DFT results

## orthorhombic HfZrO$_4$ (100) surface (Cmmm, No. 65), terminated by O over HfZrO$_2$, from the bulk band edges
r2SCAN results
electron affinity (EA): 3.52 eV